{"formula": "TiFeB2", "sg": "Pmn21", "xc": "r2SCAN", "remark": "not the ground state; doubtful: it includes the strain energy of another functional's geometry", "ΔEf [eV per atom]": -0.59}
{"formula": "C₂Hf₃N", "sg": "I4/mmm, tetragonal", "case": "neutral Hf vacancy (next to 5 C and 1 N), 30-atom supercell, referenced to the pure elements", "xc": "optB88-vdW", "remark": "doubtful: it includes the strain energy of another functional's geometry", "defect formation enthalpy ΔHf [eV]": 7.37}
{"formula": "NaAgGeS3", "sg": "P21", "xc": "r2SCAN", "ρ_calc [g/cm^3]": 3.507, "nearest-neighbor distance averaged over all atoms [angstrom]": 2.337, "a [angstrom]": 7.181, "lattice parameter b [angstrom]": 6.243, "c [angstrom]": 7.217, "lattice angle β of the conventional cell [degrees]": 118.7}
{"formula": "CGe", "sg": "Imm2, orthorhombic", "xc": "rev-vdW-DF2", "a [angstrom]": 2.715, "lattice parameter b [angstrom]": 3.170, "c [angstrom]": 19.80, "ρ_calc [g/cm^3]": 4.948, "nearest-neighbor distance averaged over all atoms [angstrom]": 1.852, "mean layer spacing [angstrom]": 9.902}
{"formula": "Heusler Co2MnSi", "sg": "Fm-3m", "case": "In substituting for Si, 1 in 8", "xc": "SevenNet-l3i5 (machine-learned potential)", "energy of substitution [eV]": 1.76}
{"formula": "fcc Ag", "case": "(110) face, film thickness 4.4 Å", "observed": "work function 4.5 eV (single crystal, (110) face)", "xc": "PBE", "E_vac − EF [eV]": 4.28}
{"formula": "C₄Ge₅Si₄Sn₃", "sg": "Cm, monoclinic", "xc": "PBEsol", "average volume per atom [Å^3/atom]": 16.4}
{"formula": "Mg₃SSeTe", "sg": "P3m1, trigonal", "case": "Cd incorporated on the Mg sublattice (next to 1 S and 3 Se), 1 out of 12", "xc": "HSE06@PBE", "calculated widest band gap in the vicinity of the Fermi level [eV]": 2.081, "calculated HOMO-LUMO energy gap ΔEHL [eV]": 2.081}